compound	system	method	remark	average ICOHP per intact back bond to Ni or Si prior to modification, for surface Si subsequently coordinated by 1 added Br [eV]	average ICOHP of intact back bonds to Ni and Si after modification, for surface Si bonded to 1 added Br [eV]
(010) face of orthorhombic NiSi (Pnma, b shortest), initially bare, with bromine adsorbed at an areal density of 0.9 atoms nm⁻²	periodic surface cell, 1.13 nm² in area	r²SCAN+rVV10	from a provisional projection; the starting surface has a lower form	-2.53	-2.34